First-principles data

With PET-OMat, Reuss's bound at 300 K (on a structure that the potential relaxed and DFT didn't), we obtain for the manganese oxide MnO₂ (P2/m) a Reuss-averaged bulk modulus BR at 300 K (ML potential) of 74 GPa. As measured, MnO2 (pyrolusite, P42/mnm) has a bulk modulus of 260 GPa (isothermal).
With PET-OMat, Reuss's bound at 300 K (on a structure that the potential relaxed and DFT didn't), we obtain for the barium uranium oxide BaU₂O₇ (I4₁/amd) a Reuss-averaged bulk modulus BR at 300 K (ML potential) of 62 GPa.